Simulation summary

LDA+U predicts that the VNbO4 (100) surface in I-4m2 (3.9-Å-thick slab) has an IP of 6.05 eV.